First-principles data

Crystal & Symmetry & Case & Method & Remark & Surface energy [J/m2] \\
\hline
Fe4Pt2Pd3(100) surface & #12 & 8.0 Å thick film & EAM (force field) & - & 2.31 \\
Hf2WSi2 & P4/mbm & (100) surface, 16.5 Å film & MS-PBEl & doubtful: it includes the strain energy of another functional's geometry & 2.65 \\
Au12Ge(001) surface & #204 & 3.8 Å thick film & GGA-PBEsol & - & 1.09 \\
Pb3SSe2(11-20) surface & #164 & 8.5 Å thick film & optB86b-vdW & doubtful: it includes the strain energy of another functional's geometry & 0.50 \\
RbK2I3(100) surface & #71 & 10.0 Å thick film & r²SCAN & - & 0.20 \\
BiNbO4(001) surface & #88 & 8.4 Å thick film & vdW-DF3-opt2 & doubtful: it includes the strain energy of another functional's geometry & 0.74 \\
melilite-type Be2Y2SiO7(100) surface & - & 7.3 Å thick film & r²SCAN & - & 1.41 \\
Y2NiAs2(11-20) surface & #194 & 6.1 Å thick film & HSE03 & doubtful: it includes the strain energy of another functional's geometry & 1.47 \\
VRuCoGa(110) surface & #99 & 6.3 Å thick film & PET-OMat-S (machine-learned potential) & - & 1.82 \\
La3NTeSe(010) surface & #11 & 8.4 Å thick film & optB88-vdW & doubtful: it includes the strain energy of another functional's geometry & 0.95 \\
Ti2MoPd(110) surface & #225 & 11.0 Å thick film & GGA-PBEsol & - & 2.42 \\
SrZn2In & R3m & (11-20) surface, 8.8 Å film & vdW-DF3-opt1 & doubtful: it includes the strain energy of another functional's geometry & 0.81 \\
Ga4SiO8 & C2/m & (001) surface, 7.5 Å film & r²SCAN & - & 1.46 \\
Ta5W(010) surface & #65 & 13.9 Å thick film & GGA-PBEsol & - & 2.66 \\
AgSn4Sb5 & I4/mmm & (001) surface, 15.0 Å film & r²SCAN & - & 0.27 \\
Ti3Pd3Ge2Si & P-62m & (10-10) surface, 11.3 Å film & HSEsol & doubtful: it includes the strain energy of another functional's geometry & 2.33 \\
Nb2Mn3Al & P63/mmc & (10-10) surface, 12.5 Å film & SevenNet-0 (machine-learned potential) & - & 2.37 \\
TaMn2B4(010) surface & #71 & 6.2 Å thick film & vdW-DF2 & doubtful: it includes the strain energy of another functional's geometry & 2.79 \\
TiSi(100) surface & #65 & 9.0 Å thick film & GGA-PBEsol & - & 1.78 \\
Sc3BiS6(010) surface & #11 & 5.6 Å thick film & r2SCAN+rVV10 & - & 0.94 \\
ordered Cd0.2Hg0.8S0.4Se0.6(100) surface & #119 & 6.4 Å thick film & r²SCAN & - & 0.27 \\
Pb3SSeTe & C2/m & (110) surface, 12.4 Å film & HSE06 & - & 0.20 \\
HfMn2P2(100) surface & #139 & 5.7 Å thick film & PET-OMat-S (machine-learned potential) & - & 2.16 \\
Ag3In & Pmmn & (100) surface, 4.7 Å film & GGA-PBEsol & - & 0.83 \\
BaCaPt & P4/nmm & (100) surface, 4.7 Å film & HSE03 & doubtful: it includes the strain energy of another functional's geometry & 0.26 \\
LaCoNiAs2(100) surface & #119 & 6.1 Å thick film & r²SCAN & doubtful: it includes the strain energy of another functional's geometry & 1.28 \\
SrBi2O6 & P-31m & (11-20) surface, 11.2 Å film & LDA & doubtful: it includes the strain energy of another functional's geometry & 1.17 \\
Ba5Ga(110) surface & #123 & 8.8 Å thick film & r²SCAN & - & 0.35 \\
Ti7Sn4(10-11) surface & #166 & 14.3 Å thick film & HSE06 & doubtful: it includes the strain energy of another functional's geometry & 1.77 \\
GaAl2PSb2(100) surface & #44 & 8.4 Å thick film & PET-OMAD-S+D3(BJ) (machine-learned potential) & - & 0.88 \\
Pb3Sn2S2Se3 & R3m & (11-20) surface, 6.3 Å film & r²SCAN & doubtful: the cells may differ in a second way, such as a distortion that only some of them made, so their differences needn't come from the stated change & 0.41 \\
CuHg2BS4 & I-4 & (100) surface, 13.6 Å film & GGA-PBEsol & - & 0.63 \\